First-principles data

Calculations on KPdU2S4 (Cmcm) with DFT-r2SCAN yield a magnetisation of 0.31 T and a spin polarisation at Fermi level of 100 %. With DFT-r2SCAN, we obtain for Fe2Co3Ir4 (C2/m) a magnetisation of 1.27 T and a spin polarisation at Fermi level of -4 %. With DFT-r2SCAN, we obtain for CrMnIrGa (F-43m) a magnetisation of 0.22 T and a spin polarisation at Fermi level of 87 %. With DFT-r2SCAN, we obtain for Sr3In (Immm) a magnetisation of 0.087 T and a spin polarisation at Fermi level of 23 %. Calculations on Mn2Nb3VO12 (Pc) with r2SCAN+U yield a magnetisation of 0.57 T. Calculations on Mn6NiRh (P4/mmm) with DFT-r2SCAN yield a magnetisation of 0.76 T and a spin polarisation at Fermi level of -66 %. Calculations on VFeGa (I4mm) with DFT-r2SCAN yield a magnetisation of 0.20 T and a spin polarisation at Fermi level of -5 %. With DFT-r2SCAN, we obtain for Ti4VMn (C2/m) a magnetisation of 0.21 T and a spin polarisation at Fermi level of 5 %. Calculations on K3CaPu2O9 (P-3m1) with DFT-r2SCAN yield a magnetisation of 0.050 T. With DFT-r2SCAN, we obtain for Nb2MoMn (Fm-3m) a magnetisation of 0.12 T and a spin polarisation at Fermi level of -44 %. With DFT-r2SCAN, we obtain for Hf2MnFe5B2 (P4/mbm) a magnetisation of 1.00 T and a spin polarisation at Fermi level of -65 %. Calculations on NaMgVCl6 (P-31c) with r2SCAN+U yield a magnetisation of 0.11 T. With r2SCAN+rVV10, we obtain for K3Pu3SbSe8 (R-3m) a magnetisation of 0.35 T and a spin polarisation at Fermi level of 100 %. Calculations on LuNi5 (P6/mmm) with DFT-r2SCAN yield a magnetisation of 0.29 T and a spin polarisation at Fermi level of -52 %. With DFT-r2SCAN, we obtain for Sr2ZrIrO6 (P21/c) a magnetisation of 0.089 T and a spin polarisation at Fermi level of -100 %. Calculations on Mn3Fe4 (I4/mmm) with DFT-r2SCAN yield a magnetisation of 0.50 T and a spin polarisation at Fermi level of 3 %. Calculations on LuCrOS2 (C2/m) with DFT-r2SCAN yield a magnetisation of 0.46 T. With DFT-r2SCAN, we obtain for LiUAsN (P4/nmm) a magnetisation of 0.18 T and a spin polarisation at Fermi level of 98 %. Calculations on TiPdAs (Pnma) with DFT-r2SCAN yield a magnetisation of 0.23 T and a spin polarisation at Fermi level of 50 %. Calculations on K3Ce3ThSe8 (R-3m) with r2SCAN+rVV10 yield a magnetisation of 0.023 T. With DFT-r2SCAN, we obtain for La5InGe2 (I4/mcm) a magnetisation of 0.083 T and a spin polarisation at Fermi level of 58 %. Calculations on LiTl3Mn2Cl9 (P-3m1) with r2SCAN+U yield a magnetisation of 0.29 T and a spin polarisation at Fermi level of 100 %. With DFT-r2SCAN, we obtain for CePdGa (Pnma) a magnetisation of 0.20 T and a spin polarisation at Fermi level of 40 %. Calculations on CsEu(SeO4)2 (R-3) with DFT-r2SCAN yield a magnetisation of 0.31 T.